Simulation summary

At the DFT (r2SCAN) level, the (010) surface of Sr3Zn2Sn2 in Immm (12.0 Å film) (remark: doubtful) shows a density of states N(E) averaged over approximately EF ± 0.2 eV of 0.624 states/eV per atom.

According to DFT (r2SCAN), NaSmTe2 in R-3m, No. 166 (remark: doubtful: the cell isn't fully relaxed) has a magnetization M of 1.26 μB/atom.

At the DFT (LDA) level, the (110) surface of Y2RuNi in P4/mmm (11.9 Å film) (remark: doubtful: it includes the strain energy of another functional's geometry) shows a surface energy per unit area of 1.63 J/m².

According to r2SCAN+D3(BJ), aluminum niobate in I4_1md, No. 109 has a conduction-band effective mass of 2.02 m0.